CoTi$_{6}$S$_{2}$ in P31m, neutral Ti vacancy defect (11-fold site), 27-atom supercell by DFT (PBEsol) -> density of states within about 0.4 eV of the Fermi level 0.840 states/eV per atom
SnLa$_{6}$P$_{2}$Se$_{3}$ in P-1 by DFT (r2SCAN) -> density of states within about 0.4 eV of the Fermi level 0.359 states/eV per atom
ScBaO$_{3}$ in Pm-3m, In at the Sc position, 1/8 substitution by TM -> density of states within about 0.4 eV of the Fermi level 0.950 states/eV per atom
Hf$_{3}$Se$_{4}$ in P-1 by DFT (r2SCAN) -> density of states within about 0.4 eV of the Fermi level 0.450 states/eV per atom
AlTa$_{4}$C$_{3}$ in P6$_{3}$/mmc, P at the C position (site 2 of 2), with 16.7% phosphorus by LAK -> density of states within about 0.4 eV of the Fermi level 0.308 states/eV per atom
GaCo$_{2}$Zr$_{5}$ in I4/mcm, Zn at the Ga position, 1/4 substitution by MS-PBEl -> density of states within about 0.4 eV of the Fermi level 1.131 states/eV per atom
V$_{2}$Ti$_{3}$ZrC$_{6}$ in C2/m, Fe at the vanadium position, 1/6 substitution by hybrid DFT (HSE06) -> density of states within about 0.4 eV of the Fermi level 0.198 states/eV per atom, spin polarisation near the Fermi level 14.82 %, largest spin moment on one atom 2.794 μB
SnCu$_{4}$Ba$_{2}$Ge$_{3}$ in C222, Bi at the Ge position (4-fold site), 1/9 substitution by hybrid DFT (HSE06) -> density of states within about 0.4 eV of the Fermi level 0.429 states/eV per atom
TaHf$_{2}$S$_{5}$Te in P3m1, Ti at the Hf position (6-fold site), 1/8 substitution by r2SCAN+D3(BJ) (remark: doubtful) -> density of states within about 0.4 eV of the Fermi level 0.362 states/eV per atom
Ga$_{2}$InY$_{5}$ in I4/mcm, neutral Y vacancy defect (4-fold site), 32-atom supercell by r2SCAN+D3(BJ)-ATM -> density of states within about 0.4 eV of the Fermi level 0.776 states/eV per atom
TaMoNiAl in F-43m, Re substituting for Mo, 25% Re by DFT (r2SCAN) (remark: doubtful: the average over energy may be far from the value at the Fermi level itself, and can even change the other way) -> density of states within about 0.4 eV of the Fermi level 0.472 states/eV per atom
Al$_{5}$Ag in P3m1, Cd at the Al position (site 6 of 10), 1/40 substitution by hybrid DFT (HSE06) -> density of states within about 0.4 eV of the Fermi level 0.319 states/eV per atom
Sn$_{2}$GaIn$_{9}$ in P4/mmm by vdW-DF-cx -> density of states within about 0.4 eV of the Fermi level 0.480 states/eV per atom
TaSn3S2Se6 in P2/m by r2SCAN+D3(BJ)+SOC -> density of states within about 0.4 eV of the Fermi level 0.189 states/eV per atom
Al$_{16}$Pt$_{7}$Ti$_{6}$ in Fm-3m, Zr at the Ti position, 1/6 substitution by hybrid DFT (HSE06) -> density of states within about 0.4 eV of the Fermi level 0.223 states/eV per atom
Al$_{8}$MgSr$_{3}$ in R3m, Tl at the Al position (site 2 of 4), 1/32 substitution by DFT (PBEsol) -> density of states within about 0.4 eV of the Fermi level 0.550 states/eV per atom
Pt$_{3}$Ti$_{2}$Zr$_{3}$ in P6$_{3}$/mcm by r2SCAN+SOC -> density of states within about 0.4 eV of the Fermi level 0.861 states/eV per atom
Sc3Au2CuZn3 in P31m, neutral Au vacancy, 27-atom cell by DFT (r2SCAN) -> density of states within about 0.4 eV of the Fermi level 0.622 states/eV per atom
GaY$_{4}$Mg$_{3}$ in P4/mmm by mBEEF -> density of states within about 0.4 eV of the Fermi level 0.816 states/eV per atom
Sn$_{2}$InPd$_{3}$ in C2/m, Cd at the In position, 1/6 substitution by DFT (r2SCAN) -> density of states within about 0.4 eV of the Fermi level 0.424 states/eV per atom
MgScAu in P-62m, Pt substituting for Au (next to 3 Mg and 6 Sc), 1 in 9 by hybrid DFT (HSE06) -> density of states within about 0.4 eV of the Fermi level 0.664 states/eV per atom
In$_{2}$PtPd$_{3}$Ca$_{4}$ in P1 by r2SCAN+SOC -> density of states within about 0.4 eV of the Fermi level 0.383 states/eV per atom
Ta$_{5}$Si$_{3}$ (pentatantalum trisilicide) in Fmmm, Pb at the Ta position (11-fold site), 1/20 substitution by HISS -> density of states within about 0.4 eV of the Fermi level 0.295 states/eV per atom
ε-Fe2N-type ditungsten carbide, Mo at the W position, 1/18 substitution by hybrid DFT (HSE06) -> density of states within about 0.4 eV of the Fermi level 0.446 states/eV per atom